Calculations on P-3m1 MgI2(0001) on R-3m Bi2Se3(0001) with r2SCAN+rVV10 yield an ideal work of separation (W$_{sep}$) of 0.235 J m⁻², a minimum distance across the interface d$_{min}$ of 4.00 Å and an interface dipole potential step ΔV of -0.156 eV.

With r2SCAN+rVV10 with HSE06 band edges, we obtain for I-42d CuGaS2(110) on Cc Cu2GeS3(010) a valence band offset E$_v$(film) − E$_v$(substrate) of -0.603 eV and a conduction band offset E$_c$(film) − E$_c$(substrate) of 0.350 eV.

Calculations on orthorhombic K$_2$S$_3$(100) covered by rhombohedral CdCl$_2$(0001) with r2SCAN+rVV10 with HSE06 band edges yield a valence band offset E$_v$(film) − E$_v$(substrate) of -3.29 eV and a conduction band offset E$_c$(film) − E$_c$(substrate) of -0.796 eV.

With r2SCAN+rVV10 with HSE06 band edges, we obtain for a film of cubic Au(100) on cubic BaS(100) (remark: this method failed a lab check: a barrier's change between two metals on one substrate) an electron injection barrier of 1.03 eV and a hole injection barrier of 2.03 eV.